Nb2Pd2Pt (space group Immm) by r2SCAN -> DOS at the Fermi level 0.66 per eV per atom
Zr3PdZn8 (space group R3m) by r2SCAN -> DOS at the Fermi level 0.33 per eV per atom
La4PtIn12 (space group Im-3m) by r2SCAN -> DOS at the Fermi level 0.24 per eV per atom
Sn₂TaNbSe₄ (space group P6̄m2, #187) by r2SCAN -> DOS at the Fermi level 0.30 per eV per atom
Ni₂Pd₃Pt (space group C2/m, #12) by r2SCAN -> DOS at the Fermi level 0.77 per eV per atom
LaCu₂SiP (space group I4mm, #107) by r2SCAN -> DOS at the Fermi level 0.20 per eV per atom
HfPtCuZn (space group F4̄3m, #216) by r2SCAN -> DOS at the Fermi level 0.50 per eV per atom
BaMg₂PtGa (space group P4/mmm, #123) by r2SCAN -> DOS at the Fermi level 0.27 per eV per atom
TaCo3Zn2 (space group Cmmm) by r2SCAN -> DOS at the Fermi level 0.30 per eV per atom
BaPd3Sb2 (space group C2/m) by r2SCAN -> DOS at the Fermi level 0.44 per eV per atom
Sn₄AsTe₇ (space group P3̄m1, #164) by r2SCAN+rVV10 -> DOS at the Fermi level 0.39 per eV per atom
HfCo₆Zn₆ (space group Immm, #71) by r2SCAN -> DOS at the Fermi level 0.42 per eV per atom
Ba₃Pt₂In (space group P2₁/c, #14) by r2SCAN -> DOS at the Fermi level 0.57 per eV per atom
TiVTe₄ (space group C2/m, #12) by r2SCAN+rVV10 -> DOS at the Fermi level 0.46 per eV per atom
Nb₆RhC₄ (space group Cmcm, #63) by r2SCAN -> DOS at the Fermi level 0.40 per eV per atom
Ir2ZnIn2 (space group C2/c) by r2SCAN -> DOS at the Fermi level 0.38 per eV per atom
Ni5Cu7 (space group C2/m) by r2SCAN -> DOS at the Fermi level 0.70 per eV per atom
Ni3ZnGa3 (space group R-3m) by r2SCAN -> DOS at the Fermi level 0.49 per eV per atom
Ba₂Al₂Sn₅ (space group P4/mmm, #123) by r2SCAN -> DOS at the Fermi level 0.45 per eV per atom
BaCaAg2Zn2 (space group P-3m1) by r2SCAN -> DOS at the Fermi level 0.60 per eV per atom
BaPd₂Ag (space group R3̄m, #166) by r2SCAN -> DOS at the Fermi level 0.32 per eV per atom
RhCu₃Zn₆ (space group P2₁/m, #11) by r2SCAN -> DOS at the Fermi level 0.26 per eV per atom
Sr2Ag3Al5 (space group Ibam) by r2SCAN -> DOS at the Fermi level 0.42 per eV per atom
Ag₃Ni₃PdO₈ (space group C2/m, #12) by r2SCAN+U -> DOS at the Fermi level 0.15 per eV per atom
HI₈ (space group P1̄, #2) by r2SCAN+rVV10 -> DOS at the Fermi level 0.26 per eV per atom
MnAu₄Bi (space group P4/mmm, #123) by r2SCAN -> DOS at the Fermi level 0.31 per eV per atom
Zr2CuSb (space group P21/m) by r2SCAN -> DOS at the Fermi level 0.71 per eV per atom
Sr2AgSi (space group R3m) by r2SCAN+rVV10 -> DOS at the Fermi level 0.41 per eV per atom
NiPt5Cu6 (space group Immm) by r2SCAN -> DOS at the Fermi level 0.65 per eV per atom
SrAg₅In₂ (space group Immm, #71) by r2SCAN -> DOS at the Fermi level 0.37 per eV per atom
Sc₅Rh₄Sn (space group P4/mmm, #123) by r2SCAN -> DOS at the Fermi level 0.30 per eV per atom
MgGa₁₂Al₇ (space group R3̄, #148) by r2SCAN -> DOS at the Fermi level 0.35 per eV per atom